1. non-crystalline HfO2 carrying 6.7 OH per nm² of surface, surface Hf atom (bonded to 6 O, and to N of the adsorbate; 3.1 Å below the adsorbate-free surface's top heavy atom) beside the adsorbed product of the step O-H* + O-Hf(C5H5)(NMe2)2* → (O)2Hf(C5H5)(NMe2)* + HNMe2 (earlier: HfCp(NMe2)3 binds at O-H and loses NMe2 as HNMe2), 0.84 nm⁻² coverage: HSE06 ΔSCF on r2SCAN+rVV10 geometries (remark: its lab check passed, but had no case like this; one small patch, and a learned potential made the glass; its calibration, in a metal, may not carry over; the product may have lower forms; less sure for a transition metal in a compound) core-level Hf 4f7/2 binding energy (from the vacuum level of the adsorbate-free surface, calibrated to one measured line) 20.96 eV